Computed values

| Crystal | Space group | Case | Method | Theoretical energy gap [eV] | expt. |
|---|---|---|---|---|---|
| NiAlGe | F$\bar{4}$3m | - | r2SCAN meta-GGA | 0.00 | - |
| carbon | R$\bar{3}$m | uniaxial strain ∥ [0001]: +0.5% | rVV10 | 0.00 | C (diamond, Fd-3m): band gap 5.47 eV (undoped) |
| MgLaCo$_2$Sb$_2$ | P$\bar{3}$m1 | - | WC | 0.00 | - |
| Ga$_3$AlN$_3$P | R3m | - | evGW@r2SCAN | 1.15 | - |